Simulation summary

Compound  System  Theory  net Bader charge of the adsorbate [e]  Adsorbate-induced work function change [eV]
BF₃ on Ru(0001)-(1×1)-H with H in fcc hollow sites  molecularly adsorbed at 0.99 per nm²  r²SCAN+rVV10  -0.04  -0.01